{"compound": "clean monoclinic HfO₂(1̄11)", "system": "reaction TaCl5 → TaCl4* + Cl* (dissociative adsorption), 1.31 nm² supercell", "method": "r2SCAN+rVV10", "remark": "so low a frequency is only rough", "lower bound on the transition state's imaginary frequency [cm-1]": 79}
{"compound": "H-covered Ge(110) with one adatom bound to each topmost Ge", "system": "etch step Cl2(g) → Cl (on a further Ge) + Cl (on the site's own Ge and its neighbour Ge), with the surface's Ge-Ge and Ge-Ge (the named bond) parted (the first reaction of Cl2 near the Ge-Ge chain bond of (*Ge)(*GeH)2GeCl), 1.36 nm² surface cell", "method": "r2SCAN+rVV10", "remark": "so low a frequency is only rough", "lower bound on the transition state's imaginary frequency [cm-1]": 74}
{"compound": "bare Si(100), with buckled dimers (p(2×2))", "system": "reaction SiMe3(NHSiMe3) → SiMe3* + NHSiMe3* (dissociative adsorption), 1.18 nm² cell", "method": "r2SCAN+rVV10", "remark": "so low a frequency is only rough", "lower bound on the transition state's imaginary frequency [cm-1]": 114}
{"compound": "α-cristobalite SiO2(101) with 4.9 single silanols per nm²", "system": "reaction O-AlCl2* + H2O2 → O-AlCl(OOH)* + HCl (co-reactant's ligand exchange; following O-H* + AlCl3 → O-AlCl2* + HCl; the grafted Al is bonded to one O and one OH of the surface), 1.63 nm² cell", "method": "r2SCAN+rVV10", "remark": "so low a frequency is only rough", "lower bound on the transition state's imaginary frequency [cm-1]": 125}
{"compound": "amorphous Si2N2O with 1.7 NH2, 3.4 OH and 3.4 NH per nm²", "system": "etch step (*NH)2(*O)Si(OH) + HF(g) + HF(g) → (*NH)2SiF(OH) + *OH + HF(g) (HF breaking the Si-O back bond, with a second HF as the proton's relay), at the Si that starts bonded to O at 1.62, O at 1.66, N at 1.70 and N at 1.73 Å, whose 1.66 Å bond breaks, 1.18 nm² cell", "method": "r2SCAN+rVV10", "remark": "one patch of a glass that a learned potential made; one site of one small amorphous model; the surface is metastable, as it has a lower form", "lower bound on the transition state's imaginary frequency [cm-1]": 210}
{"compound": "uncovered AlN (101̄0) crystal face", "system": "etch step *AlCl2 + HCl(g) → *AlCl2-Cl + H (on 1 N), where Cl is shared with Al (HCl splitting its H-Cl bond; once the site has reacted with 2 HCl), 0.93 nm² surface cell", "method": "r2SCAN+rVV10", "remark": "the molecule first splits at other atoms; the reference surface relaxed to a lower form; the saddle covers only a later part of the step; the site starts with other ligands than the equation's; so low a frequency is only rough", "lower bound on the transition state's imaginary frequency [cm-1]": 59}
{"compound": "β-Ga₂O₃(010) surface without terminating groups", "system": "etch step (*F)(*O)2(*OH)GaF2 → the surface without it + GaF3(g) (GaF3 leaving; once the site has reacted with 3 HF), 1.37 nm² surface cell", "method": "r2SCAN+rVV10", "remark": "it's only for a move to another site; the saddle may be that of another motion; the surface is metastable, as it has a lower form; so low a frequency is only rough", "lower bound on the transition state's imaginary frequency [cm-1]": 56}